Hf interstitial defect in the vicinity of the monoclinic HfO2(001)/a-SiO2 interface, on the a-SiO2 side, 1.1 Å from interface 2, bonds to O: 5 at charge +4, 6 at charge -2 / HISS (remark: one site in one model; a metastable level in HSE06; includes a wider rearrangement of the stack; the defect moves or rebonds away from this site; the same calculation in HSE06 missed its lab check) / transition level above valence band of monoclinic HfO2 (+3/+2): 3.09 eV / transition level above valence band of monoclinic HfO2 (+2/+1): 5.31 eV / transition level above valence band of monoclinic HfO2 (+1/0): 4.35 eV / transition level above valence band of monoclinic HfO2 (0/-1): 6.51 eV / transition level above valence band of monoclinic HfO2 (-1/-2): 6.26 eV